Calculated properties

r2SCAN-D4/SMD//B3LYP-D4 with no outer waters gives the aqueous conversion of [Ni(C4H5O6)(H2O)4]⁺ (octahedral, triplet, ligand bound by 1 alcohol OH and 1 carboxyl O, protonated at alcohol O, carboxyl O and coordinated alcohol O) to [Ni(C4H5O6)(H2O)5]⁺ (octahedral, triplet, ligand bound by 1 carboxyl O, protonated at alcohol O ×2 and carboxyl O) (balanced by liquid water; ligand, in any protonation state: L-tartrate) (remark: not checked against measurements) a ΔG° at 25 °C of 4.9 kJ mol⁻¹. binary-encounter-Bethe (BEB) theory on Hartree-Fock orbitals with an ωB97M-V threshold gives gaseous C3H8 (name: propane) (remark: not checked against measurements; its ionization threshold is unsure) a total EI cross section (100 eV) of 8.30 Å², a total EI cross section (200 eV) of 6.56 Å², a total EI cross section (500 eV) of 3.83 Å² and a total EI cross section (1000 eV) of 2.31 Å². r2SCAN predicts that a Zn atom (bonded to 4 O; 3.53 Å from the defect) at an O vacancy (charge 0; the missing O was bonded to 2 In and 2 Zn; nearest metals In at 2.0 Å, Zn at 2.0 Å, Zn at 2.1 Å, In at 2.4 Å and Zn at 3.4 Å) in amorphous In-Zn-O with In:Zn = 1:2 (remark: such values missed their lab check; a learned potential made the glass; it may ionize in a larger cell; the sign means little, as η is near 1) has a nuclear quadrupole coupling constant C_Q of ⁶⁷Zn of 20.0 MHz and a quadrupole asymmetry parameter η of 0.92. transition-state theory on rev-vdW-DF2//r2SCAN+rVV10 predicts that the etch step *MoO2 + *F → MoO2F(g) (the Mo is an adatom, and takes F from the terrace) on Mo(110) with 3.6 F per nm² on its terrace (1.12 nm² cell) (remark: not checked against measurements; a higher saddle may lie on the way; the products lie above the transition state) has a log10 of the rate constant for crossing the barrier (in s⁻¹) at 25 °C of -4.3, a log10 of the rate constant for crossing the barrier (in s⁻¹) at 250 °C of 3.1 and a log10 of the rate constant for crossing the barrier (in s⁻¹) at 600 °C of 7.0.